[TASK] gallium substituting for aluminum near the interface of amorphous Al2O3 on amorphous InGaZn4O7, 1.8 Å into the amorphous Al2O3 from interface 2, at a site bonded to 5 O (remark: one site in one model; shallow levels aren't counted): q for E_VBM ≤ EF ≤ E_CBM in a-InGaZn4O7 = 0.00 e
[TASK] interstitial C near the interface of amorphous HfO2 on amorphous InGaZn4O7, 1.1 Å into the amorphous InGaZn4O7 from interface 2, bonded to 3 O at charge +4, bonded to 1 In + 2 O at charge 0 (remark: one site in one model; shallow levels aren't counted; its depth differs with its charge): q for E_VBM ≤ EF ≤ E_CBM in a-InGaZn4O7 = 4 e